DFT results

r2SCAN+rVV10 run on hydroxylated monoclinic HfO2(-111) surface (2.3 terminal OH/nm², 2.3 bridging OH/nm²), F atom (bonded to C; F-C 1.36 Å; one of 4 alike) of intact adsorbed hexafluorobutadiene, coverage 0.76 per nm² (remark: a bond of the surface opens) finished: vertical distance above the highest heavy atom of the adsorbate-free surface = 3.1 Å
r2SCAN+rVV10 run on clean α-Al2O3(0001), C atom (bonded to N and 3 C; C-N 1.46 Å, C-C 1.54 to 1.55 Å) of intact adsorbed W(NtBu)2(NMe2)2, coverage 0.73 per nm² finished: vertical distance above the highest heavy atom of the adsorbate-free surface = 5.2 Å
r2SCAN+rVV10 run on α-cristobalite SiO2(101) with 4.9 single silanols per nm², Cl atom (in Cl3HTa; bonded to Ta; Cl-Ta 2.25 Å) of the adsorbed product of the step O-TaCl4* + SiH4 → O-TaHCl3* + SiH3Cl (earlier: TaCl5 binds at O-H and loses Cl as HCl), coverage 0.61 per nm² (remark: the product may have lower forms) finished: vertical distance above the highest heavy atom of the adsorbate-free surface = 2.4 Å
r2SCAN+rVV10 run on a-Si3N4 with 4.3 NH2/nm² and 4.3 NH/nm², F atom (in C4F5; bonded to C; F-C 1.37 Å; one of 3 alike) of reacted hexafluorobutadiene (split into C4F5 (on N) and F (on Si)), coverage 0.86 per nm² (remark: one small patch, and a learned potential made the glass; the surface is metastable, as it has a lower form; other products may be lower) finished: vertical distance above the highest heavy atom of the adsorbate-free surface = 1.9 Å
r2SCAN+rVV10 run on bare Si(100) slab with p(2×2) dimer buckling, N atom (bonded to 2 C and Sn; N-C 1.44 to 1.46 Å, N-Sn 2.06 Å; one of 2 alike) of intact adsorbed Sn(NMe2)4, coverage 0.85 per nm² (remark: at best metastable, as a reacted form is lower) finished: vertical distance above the highest heavy atom of the adsorbate-free surface = 2.7 Å
r2SCAN+rVV10 run on (2×2) phase of fcc-site O on Ir(111) at 1/4 ML coverage, F atom (bonded to Ir of the surface; F-surface Ir 2.00 Å; one of 2 alike) of reacted NF3 (split into NO (with O from the slab, with no bond to the surface) and 3 × F (on Ir)), coverage 0.98 per nm² (remark: other products may be lower) finished: vertical distance above the highest heavy atom of the adsorbate-free surface = 0.8 Å
r2SCAN+rVV10 run on Ru(0001), with a full layer of H in fcc hollows, N atom (in C8H25MoN4; bonded to 2 C and Mo; N-C 1.45 Å, N-Mo 1.97 Å; one of 2 alike) of reacted Mo(NMe2)4 (turned into C8H25MoN4 (with H from the slab, on Ru)), coverage 0.99 per nm² (remark: other products may be lower) finished: vertical distance above the highest heavy atom of the adsorbate-free surface = 4.0 Å
r2SCAN+rVV10 run on Mo(110)-(2×1) with 0.5 ML of O in threefold hollow sites, F atom (bonded to 2 Mo of the surface; F-surface Mo 2.08 to 2.20 Å) of reacted NF3 (split into N (on Mo) and 3 × F (on Mo)), coverage 0.89 per nm² (remark: other products may be lower) finished: vertical distance above the highest heavy atom of the adsorbate-free surface = 0.6 Å
r2SCAN+rVV10 run on bare amorphous InGaZnO4 substrate, F atom (bonded to C; F-C 1.35 Å; one of 5 alike) of intact adsorbed hexafluorobutadiene, coverage 0.86 per nm² (remark: one small patch, and a learned potential made the glass; a bond of the surface opens) finished: vertical distance above the highest heavy atom of the adsorbate-free surface = 1.0 Å